{"formula": "Ge2SiC", "sg": "Pm", "case": "Ga substituting for Si (Ga_Si) (next to 3 C), 1/6 substitution", "xc": "SG4", "remark": "doubtful: it includes the strain energy of another functional's geometry", "substitutional energy [eV]": -0.1}
{"formula": "Ca2SnO4", "sg": "Pbam", "case": "Sc substituting for Ca (Sc_Ca), 1/8 substitution", "xc": "r2SCAN", "substitutional energy [eV]": 0.5}
{"formula": "CaLa3Ti4O12", "sg": "Pm", "case": "F substituting for O (F_O) (site 7 of 8), 1/24 substitution", "xc": "AM05", "remark": "doubtful: it includes the strain energy of another functional's geometry", "substitutional energy [eV]": 1.1}
{"formula": "GaAlAsSb", "sg": "R3m", "case": "Zn substituting for Ga (Zn_Ga) (next to 4 As), 1/8 substitution", "xc": "SevenNet-l3i5 (machine-learned potential)", "substitutional energy [eV]": 0.1}
{"formula": "Ag5SbS4", "sg": "Cmc21", "case": "Pb substituting for Sb (Pb_Sb), 1/4 substitution", "xc": "BEEF-vdW", "remark": "doubtful: it includes the strain energy of another functional's geometry", "substitutional energy [eV]": 0.2}
{"formula": "HfZrSe2Te2", "sg": "P3m1", "case": "In substituting for Zr (site 1 of 2), 1 in 6", "xc": "rev-vdW-DF2", "remark": "doubtful: it includes the strain energy of another functional's geometry", "substitutional energy [eV]": 3.1}
{"formula": "In5Ga3Se5S3", "sg": "P3m1", "case": "N substituting for S (N_S) (site 1 of 3), 1/9 substitution", "xc": "SevenNet-l3i5+D3(BJ) (machine-learned potential)", "substitutional energy [eV]": 2.4}
{"formula": "Pt3Bi2Se2", "sg": "I213", "case": "Br substituting for Se (Br_Se), 1/8 substitution", "xc": "TM", "remark": "doubtful: it includes the strain energy of another functional's geometry", "substitutional energy [eV]": 0.6}